DFT results

| Crystal | Method | Remark | Result |
|---|---|---|---|
| O vacancy binding two H atoms in amorphous In-Ga-Zn-O (In:Ga:Zn = 1:1:2) | HISS | a learned potential made the glass; not checked against measurements; in r2SCAN it would probably ionise first at some sites | standard deviation over sites of the lowest single-hop migration barrier for H moving between metal atoms, charge state 0 0.39 eV; scatter across sites (one standard deviation) of the lowest single-hop barrier to association of two cation-bound H atoms into H₂ in charge state 0 0.44 eV; site-to-site spread (one standard deviation) of the lowest elementary-hop barrier from two metal-coordinated H to one metal-coordinated H plus a hydroxyl in the 0 charge state 0.51 eV |
| V_O in a-In-Ga-Zn-O (In:Ga:Zn = 2:3:1) | DD-PBE0 | a learned potential made the glass; not checked against measurements | σ over sites of the lowest single-hop barrier for vacancy migration, charge +2 0.49 eV |
| H_i in a-In-Ga-Zn-O (In:Ga:Zn = 1:2:1) | r2SCAN | a learned potential made the glass; not checked against measurements; in r2SCAN it would probably ionise first at some sites | standard deviation over sites of the lowest single-hop migration barrier for H moving between metal atoms, charge state -1 0.42 eV |
| H_O (one H on an O site) in amorphous In-Ga-Zn oxide with In:Ga:Zn = 1:4:1 | HISS | a learned potential made the glass; not checked against measurements | site-to-site standard deviation of the minimum single-hop barrier from metal-bound H to a hydroxyl, q = +1 0.19 eV; standard deviation over sites of the lowest single-hop migration barrier for H moving between metal atoms, charge state +1 0.83 eV |
| hydrogen interstitial defect in a-In-Zn-O, In/Zn = 1/2 | HSE06 | a learned potential made the glass; not checked against measurements; in r2SCAN it would probably ionise first at some sites; a larger cell would probably lower r2SCAN's barrier at some sites | standard deviation over sites of the lowest single-hop migration barrier for H moving between metal atoms, charge state -1 0.36 eV |
| an O vacancy holding two H in amorphous In-Ga oxide (In:Ga = 3:1) | DD-PBE0 | a learned potential made the glass; not checked against measurements; in r2SCAN it would probably ionise first at some sites; a larger cell would probably lower r2SCAN's barrier at most sites | site-to-site spread (one standard deviation) of the lowest elementary-hop barrier from two metal-coordinated H to one metal-coordinated H plus a hydroxyl in the 0 charge state 0.29 eV |
| an O vacancy holding two H in amorphous In-Zn oxide (In:Zn = 2:1) | HSE06 (relaxed in HSE06) | a learned potential made the glass; not checked against measurements; in r2SCAN it would probably ionise first at some sites | standard deviation over sites of the lowest single-hop migration barrier for H moving between metal atoms, charge state 0 0.50 eV |
| an O vacancy in amorphous In-Ga oxide (In:Ga = 1:2) | HSE06 (relaxed in HSE06) | a learned potential made the glass; not checked against measurements; only 15 of 32 sites gave a value; in r2SCAN it would probably ionise first at most sites; a larger cell would probably lower r2SCAN's barrier at most sites | σ over sites of the lowest single-hop barrier for vacancy migration, charge 0 0.60 eV |